Calculated properties

- ZnH12TeO9 (R3), external pressure of 3 GPa: r²SCAN (remark: doubtful) hole mass (harmonic mean over directions) 3.189 m_e
- Ge8H19AlCl2N2 (P2_1): rev-vdW-DF2 hole mass (harmonic mean over directions) 2.398 m_e
- C24H28N2O4 (C2/c): optB88-vdW (remark: doubtful) hole mass (harmonic mean over directions) 4.141 m_e
- Al2PAs (R3m): r²SCAN hole mass (harmonic mean over directions) 0.309 m_e